the CsCl-type VTc(110)/hexagonal WSe₂(0001) interface was studied in r2SCAN+rVV10 with HSE06 band edges (remark: this method failed a lab check: a barrier's change between two metals on one substrate), where its n-type Schottky barrier height equals 0.510 eV and its p-type Schottky barrier height equals 0.905 eV.

the tetragonal YB₄(001)/monoclinic ScNbO₄(010) interface was studied in r2SCAN+rVV10 with HSE06 band edges (remark: this method failed a lab check: a barrier's change between two metals on one substrate), where its n-type Schottky barrier height equals 0.403 eV and its p-type Schottky barrier height equals 4.73 eV.

Within r2SCAN+rVV10 with HSE06 band edges, a matlockite-type PbBrF(001)/cubic CrN(100) stack is found to have a ΔE_v (PbBrF relative to CrN) of -2.49 eV and a ΔE_c (PbBrF relative to CrN) of -0.851 eV.

Within r2SCAN+rVV10 with HSE06 band edges, the trigonal Ag₂F(011̄1)/zircon-type HfSiO₄(100) interface (remark: this method failed a lab check: a barrier's change between two metals on one substrate) is found to have an n-type Schottky barrier height of 3.60 eV and a p-type Schottky barrier height of 3.69 eV.

Within r2SCAN+rVV10 with HSE06 band edges, a tetragonal CuBSe₂(101)/cubic Ge(110) stack is found to have a ΔE_v (CuBSe₂ relative to Ge) of -0.833 eV and a ΔE_c (CuBSe₂ relative to Ge) of 0.841 eV.

cubic Si(110) covered by NiAs-type RhTe(101̄0), fit 2 was studied in r2SCAN+rVV10 (remark: this method failed a lab check: work of separation), where its work of separation W_sep equals 2.31 J/m2.

tetragonal CuAlSe₂(101) covered by orthorhombic Ba₂ZnBi₂(010) was studied in r2SCAN+rVV10, where its work of separation W_sep equals 0.655 J/m2, its shortest distance across the interface equals 2.86 Å and its interface dipole potential step ΔV equals -1.77 eV.

orthorhombic SiSe₂(010) covered by hexagonal AlN(101̄0) was studied in r2SCAN+rVV10, where its work of separation W_sep equals 0.402 J/m2, its shortest distance across the interface equals 2.70 Å and its interface dipole potential step ΔV equals 0.875 eV.